Simulation summary

rhombohedral Al3 Ga1 In1 P5 (#160), (11-20)-oriented surface, 3.9 Å film
functional: LAK
ionization potential: 6.20 eV

Ge3Si (I-42d), (110) surface, 7.9 Å film, hydrogen-capped
functional: r2SCAN+D3(BJ)
ionization potential: 4.59 eV

As1 Ga2 P1, slab model of the (110) surface, about 10 Å thick, with Sb for the outermost As
functional: SOGGA
ionization potential: 4.59 eV

monoclinic Hf1 Se4 Te1 (#10), atomically thin sheet, 2 layers
functional: rVV10
ionization potential: 5.82 eV

ZnSb2 (P21/c), (100) surface, 9.8 Å film
functional: PBEsol
ionization potential: 4.42 eV

rhombohedral As2 Hf1 Mg1 (#166), (10-10)-oriented surface, 5.5 Å film
functional: LDA
ionization potential: 4.30 eV

Ni2SeS3, sheet
functional: GAM
ionization potential: 5.35 eV

Ca2PF (Pmmn), (010) surface, 10.6 Å film
functional: TPSS
ionization potential: 2.09 eV

As2 Ga1 K2 Na1, slab model of the (010) surface, about 7 Å thick, with Rb for the outermost K
functional: HSE06
ionization potential: 2.02 eV

monoclinic O4 Sn3 (#14), atomically thin sheet, 1 layer
functional: HSEsol
ionization potential: 5.90 eV

monoclinic S3 Se1 W2 (#8), atomically thin sheet, 2 layers
functional: rev-vdW-DF2
remark: doubtful
ionization potential: 5.80 eV

BaThSb2 (R-3m), (11-20) surface, 9.2 Å film
functional: r2SCAN
ionization potential: 3.75 eV

rhombohedral Cd4 S4 Se1 Zn1 (#160), (11-20)-oriented surface, 4.1 Å film
functional: r2SCAN+D4
ionization potential: 6.17 eV

orthorhombic Mg1 Sb2 Sn2 (#36), (110)-oriented surface, 9.1 Å film
functional: PBEsol
ionization potential: 4.08 eV

scotlandite (PbSO3), (010)-oriented surface, 5.3 Å film
functional: r2SCAN
ionization potential: 6.42 eV

monoclinic Ge1 O4 Si1 (#14), (001)-oriented surface, 7.0 Å film
functional: AM05
ionization potential: 6.88 eV

tetragonal Cd3 Mg2 S5 (#119), (100)-oriented surface, 8.2 Å film
functional: HSE12s
ionization potential: 6.84 eV

cubic F2 Ra1 (#225), (311)-oriented surface, 9.5 Å film
functional: r2SCAN+SOC
ionization potential: 6.10 eV

CaBiO2Cl (P21/m), (010) surface, 6.1 Å film
functional: PBEsol
ionization potential: 5.39 eV

Tl2GeF6 (Fm-3m), (110) surface, 12.0 Å film
functional: r2SCAN-L
ionization potential: 7.80 eV

monoclinic As1 Ba2 O1 P1 Zn2 (#8), (010)-oriented surface, 8.1 Å film
functional: GAM
ionization potential: 3.67 eV

MgZrN2 (I41/amd), (101) surface, 8.0 Å film
functional: r2SCAN+SOC
ionization potential: 4.48 eV

monoclinic Bi1 Te2 (#12), atomically thin sheet, 3 layers
functional: r2SCAN+rVV10
ionization potential: 4.64 eV

monoclinic Cd2 O6 W1 Zn1 (#14), (010)-oriented surface, 5.5 Å film
functional: r2SCAN
ionization potential: 6.59 eV

tetragonal Cr1 K1 Na2 O4 (#121), (100)-oriented surface, 5.7 Å film
functional: r2SCAN+rVV10
ionization potential: 3.72 eV

ullmannite-type IrSbSe, (001)-oriented surface, 6.2 Å film
functional: r2SCAN
ionization potential: 4.98 eV

CsCaSbBr6 (P312), (11-20) surface, 14.7 Å film
functional: HISS
ionization potential: 7.28 eV

rhombohedral As1 Ga4 In1 P4 (#160), (11-20)-oriented surface, 3.9 Å film
functional: PBEsol
ionization potential: 5.49 eV

rhombohedral Br2 Ca1 Hg1 (#166), (11-20)-oriented surface, 18.7 Å film
functional: PBEsol
remark: doubtful: the cells may differ in a second way, such as a distortion that only some of them made, so their differences needn't come from the stated change
ionization potential: 4.35 eV

cubic BAs (F-43m), (110) surface, 11.8 Å film
functional: LDA
ionization potential: 5.36 eV

rhombohedral H1 K1 S1 (#160), (11-20)-oriented surface, 4.9 Å film
functional: r2SCAN
ionization potential: 5.21 eV

RbAg2Cl3, (010) film, about 8 Å thick (on the ordered crystal's own axes)
functional: r2SCAN
ionization potential: 5.76 eV